Calculated properties

| compound | case | functional | remark | parent-crystal ΔE vs. bulk monoclinic (P21/c) [meV per cation] |
|---|---|---|---|---|
| vacuum-separated Hf0.5Zr0.5O2 (011) slab containing 8 cation planes and constructed from the non-centrosymmetric orthorhombic structure (space group Pca2_1) | P ∥ c, alternating Hf/Zr planes, 1×2 cell, 3 OH⁻ (+ face) and 3 H⁺ (− face) adsorbed per 75 Å² | one-shot HSE06 on r2SCAN+rVV10 orbitals and geometries | not checked against measurements | 66.1 |